DFT results

crystal; symmetry; system; theory; remark; formation energy per atom [eV atom⁻¹]; experiment
Bi1 O1 S2 Sc1; #129; -; PBE+D3(BJ)-ATM; -; -1.67; -
In10GaSn; C2; -; GGA-PBEsol; doubtful: it includes the strain energy of another functional's geometry; 0.04; -
Cd1 Hf1 Rb2 Te4; #187; -; LDA; doubtful: it includes the strain energy of another functional's geometry; -0.43; -
CaBSnN; P4/nmm; -; vdW-DF-cx; doubtful: it includes the strain energy of another functional's geometry; -0.45; -
WTiO4; P-6m2; -; LDA; doubtful: it includes the strain energy of another functional's geometry; -2.56; -
Ge1 Se1 Sr4 Te4; #160; -; rSCAN; doubtful: it includes the strain energy of another functional's geometry; -1.59; -
HfMnCo; Imma; -; r²SCAN; "not the ground state; doubtful: it includes the strain energy of another functional's geometry"; -0.20; -
ordered Mg0.5Zn0.5Se; #227; -; LDA; -; -0.78; -
Ta3Sb2; R-3m; -; MACE-MPA-0 (machine-learned potential); -; 0.01; -
As2SeTe2; C2/m; -; PBE+D3; doubtful: it includes the strain energy of another functional's geometry; 0.02; -
Bi1 Fe2 Ga1 Pr1; #107; -; LDA; -; -0.16; -
F6 Mg1 Rb2 Zn1; #123; -; GGA-PBEsol; -; -2.92; -
Ga2 Ni1 Ru1; #123; -; GGA-PBEsol; doubtful: it includes the strain energy of another functional's geometry; -0.38; -
MgGe2TiO5; P3m1; -; LDA; doubtful: it includes the strain energy of another functional's geometry; -2.15; -
Nb1 O4 Ti1; #31; -; r²SCAN+rVV10; doubtful: it includes the strain energy of another functional's geometry; -3.14; -
LiAgC12; P6/mmm; -; MACE-MPA-0 (machine-learned potential); doubtful: it relaxed to a cell whose proportions differ from the given one's by over 8%; 0.02; -
BaZrS3; P63/mmc; -; GGA-PBE; doubtful: it includes the strain energy of another functional's geometry; -1.82; -
Au1 Cu1 Ni4 Sn2; #166; -; r²SCAN; doubtful: it includes the strain energy of another functional's geometry; -0.09; -
La1 Mg2 O6 Sb1; #148; -; revTPSS; doubtful: it includes the strain energy of another functional's geometry; -2.46; -
Cd2Zn3S4Se; R3m; -; GGA-PBEsol; -; -0.68; -
K2 Nb1 O6 Ta1; #25; -; LDA; doubtful: it includes the strain energy of another functional's geometry; -2.98; -
Cd1 Ti1; #129; -; GGA-PBE; doubtful: it includes the strain energy of another functional's geometry; -0.06; -
Hf1 O6 Pb2 Zr1; #25; -; SevenNet-l3i5 (machine-learned potential); -; -2.49; -
fluorite TiO2; -; -; LDA; -; -3.21; TiO2 (rutile, P42/mnm): formation enthalpy -944 kJ/mol (298 K)
ordered GaSe0.5S0.5; -; atomically thin sheet; AM05; -; -0.62; -
Li2IrO3; C2/m; -; GGA-PBEsol; -; -1.09; -
cubic perovskite CsSnF3; -; -; r²SCAN; -; -2.58; -
Al1 Nb1 W2; #225; -; LAK; -; 0.15; -
Co6 Ta1 W1; #187; -; GGA-PBE; -; -0.13; -
Al1 N3 Sc2; #12; -; revPBE; doubtful: it includes the strain energy of another functional's geometry; -1.66; -
BiGaO3; I4/mcm; -; SevenNet-0 (machine-learned potential); -; -1.46; -
Ba3 O9 Sn1 Zr2; #164; -; GGA-PBE; -; -2.97; -